First-principles data

Calculations on LaAgIn2 in Cmcm with DFT (r2SCAN) yield an elastic stiffness C11 of 107 GPa, an elastic stiffness C12 of 38.1 GPa, an elastic stiffness C13 of 57.9 GPa, an elastic stiffness C22 of 119 GPa, an elastic stiffness C23 of 31.2 GPa and an elastic stiffness C33 of 102 GPa.
Calculations on Zr2BiSb2 in P4/mbm with DFT (r2SCAN) yield an ε2^inter(3 eV) of 18 and an ε2^inter(5 eV) of 11.
With r2SCAN+U, we obtain for Am2Ti3O8 in C2/m a density of states at the Fermi level of 0.18 per eV per atom.
With DFT (r2SCAN), we obtain for Sr3Pt3Ga8 in Immm a calculated energy gap of 0.0 eV.
With DFT (r2SCAN), we obtain for Ti3Ni3PdAs4 in Pm an atomic volume of 15 Å³ per atom.
With hybrid DFT (HSE06), we obtain for Yb2MgS4 thiospinel a magnitude of the largest Yb magnetic moment within atomic spheres of 0.98 μ_B.
With DFT (r2SCAN), we obtain for SrCuP2 in Fmm2 a real part of the dielectric constant at a wavelength of 633 nm of 1.5 and a dielectric loss factor ε″ at 633 nm wavelength of 7.7.
Calculations on C12H9ClN2O4 in P-1 with r2SCAN+rVV10 yield an atomic volume of 10 Å³ per atom.
With r2SCAN+U, we obtain for Rb2MgPu3O12 in P-1 a net spin moment with SOC of 1.87 μB per formula unit.
With hybrid DFT (HSE06), we obtain for La2YBi3 in I4/mmm a calculated energy gap of 0.0 eV.
Calculations on Fe5Co2 in P-1 with DFT (r2SCAN) yield a total magnetic moment per atom of 2.4 μB/atom.
With r2SCAN+rVV10, we obtain for Fr2VTeSe2 in C2/m a valence-band separation Ev1 − Ev2 within the VBM spin channel of 0.00 eV.
With DFT (r2SCAN), we obtain for Ru4IrGa5 in P4/mmm a bulk modulus B of 230 GPa.
With r2SCAN+rVV10, we obtain for PrIn2Cl5 in Pnma (remark: 4f levels left out) a band gap pressure coefficient of -191 meV/GPa, a calculated volumetric deformation potential of the energy gap of 4.46 eV, a calculated aV (lowest direct gap) of 4.64 eV and a bulk modulus of 23.3 GPa.
Calculations on CrNi5Cu2 in I4/mmm with DFT (r2SCAN) (remark: metallic, and in good metals electrons carry most of the heat) yield a K/G of 2.13, a longitudinal speed of sound of 5.94 km/s, a shear wave velocity of 3.19 km/s, a vm of 3.56 km/s, a Debye temperature θD of 478 K and a minimum lattice thermal conductivity κ_min of 1.4 W/(m·K).
Calculations on BaCaPd2As2 in P-3m1 with DFT (r2SCAN) yield a mean atoms-in-molecules (AIM) charge on Ba of 1.31 e, a mean atoms-in-molecules (AIM) charge on Ca of 1.46 e, a mean atoms-in-molecules (AIM) charge on Pd of -0.58 e and a mean atoms-in-molecules (AIM) charge on As of -0.81 e.